Computed values

the product complex of the gas-phase ligand exchange Co(tmeda)Cl2 + Zn(C2H5)2 → Co(tmeda)(C2H5)Cl + Zn(C2H5)Cl, quartet; tmeda: tetramethylethylenediamine
functional: ωB97X-D3(BJ)
r_Co–Cl (bond cleaved in the reaction): 3.21 Å
Mayer bond index of the Co-Cl bond that the reaction cleaves: 0.07
r_Zn–C (bond cleaved in the reaction): 2.96 Å
Mayer bond index of the Zn-C bond that the reaction cleaves: 0.06
r_Co–C (bond formed during the reaction): 2.01 Å
MBO(Co–C) for the bond formed during the reaction: 0.94